Simulation summary

| Formula | Space group | System | Theory | Remark | E_vac − E_CBM [eV] |
|---|---|---|---|---|---|
| TlGaS2 | P3m1 | sheet, 2 layers | PBEsol+D3 | doubtful | 6.0 |
| C | Fd-3m | (110) surface, 20.1 Å film, hydrogen-capped | HSE06@PBE | - | 0.8 |
| BiInTe3 | C2/m | 2D slab, 2 ML | LDA | doubtful: the cells may differ in a second way, such as a distortion that only some of them made, so their differences needn't come from the stated change | 5.4 |
| MgZnSSe | P3m1 | (11-20) surface, 8.1 Å film | LDA | - | 4.0 |